DFT results

| Formula | Symmetry | System | Functional | Remark | ²⁹Si A-tensor principal component of least magnitude [MHz] | Middle principal silicon-29 HFC value by magnitude [MHz] | ²⁹Si principal hyperfine coupling constant of largest magnitude [MHz] |
|---|---|---|---|---|---|---|---|
| zincblende SiGe | - | Co_Si, an ordered alloy, charge -1, spin 1, about Cs symmetry, nucleus: Si with 4 Ge at 2.41 to 2.42 Å, 3.9 Å from the atom with the most spin, mean of 2 alike | HSE06 hybrid DFT | rough, as it's sensitive to the k-mesh; the isotropic part lacks core polarization | -2.18 | -4.60 | -5.66 |
| 4H-SiC | P63mc | (F_C–C_Si) defect complex, 4H polytype, charge 0, spin 1/2, on the hexagonal site of Si and the quasi-cubic site of C, about Cs symmetry, nucleus: Si with 4 C at 1.89 to 1.93 Å, 3.02 Å from the atom with the most spin, mean of 2 alike | HSE06 hybrid DFT | the isotropic part lacks core polarization | -19.0 | -19.8 | -24.3 |
| low quartz (SiO2) | - | (S_O–C_Si) defect complex, charge +1, spin 1/2, about C1 symmetry, nucleus: Si with 3 O at 1.61 Å and 1 S at 2.09 Å, 2.09 Å from the atom with the most spin | HSE06 hybrid DFT | the isotropic part lacks core polarization | 26.8 | 27.5 | 28.3 |
| AlN | - | (Si_Al–S_N) defect complex, charge +1, spin 1/2, about Cs symmetry, nucleus: Si with 3 N at 1.77 to 1.78 Å and 1 S at 2.30 Å, part of the defect and with the most spin | HSE06 hybrid DFT | the isotropic part lacks core polarization | -248 | -248 | -381 |
| beta-Si3N4 | - | Ag_Si, charge -2, spin 1/2, about Cs symmetry, nucleus: Si with 4 N at 1.65 to 1.76 Å, 3.14 Å from the atom with the most spin, mean of 2 alike | HSE06 hybrid DFT | the isotropic part lacks core polarization | 1.34 | 3.37 | 4.01 |
| Si | - | (Co_i–Sn_Si) defect complex, charge +1, spin 1, about C2v symmetry, nucleus: Si with 4 Si at 2.36 to 2.39 Å and 1 Co at 2.70 Å, 2.7 Å from the atom with the most spin | HSE06 hybrid DFT | the isotropic part lacks core polarization | -4.43 | -5.98 | -6.73 |
| zircon-type ZrSiO4 | - | (V_Si–V_O) defect complex, charge -3, spin 1/2, about Cs symmetry, nucleus: Si with 4 O at 1.62 Å, 3.65 Å from the atom with the most spin | HSE06 hybrid DFT | the isotropic part lacks core polarization | -19.9 | -19.9 | -23.1 |